Simulation summary

| compound | space group | theory | net moment [μB/atom] |
|---|---|---|---|
| joséite-A (Bi4TeS2) | - | rev-vdW-DF2 | 0.00 |
| TiIn3 | Cmmm | DFT-r2SCAN | 0.00 |
| orthorhombic Cs2GeCl4 | Fmm2 | r2SCAN+rVV10 | 0.00 |
| hexagonal Sr2PdSiC6 | P-6m2 | DFT-PBEsol | 0.00 |
| AlCl3O3 | P63/m | r2SCAN+D4 | 0.00 |
| tetragonal AcZnPO | P4/nmm | DFT-r2SCAN | 0.00 |
| tetragonal NaReSiO6 | I-4 | DFT-r2SCAN | 0.00 |
| tetragonal manganese germanium diphosphide (MnGeP2) | I-42d | r2SCAN+rVV10 | 0.00 |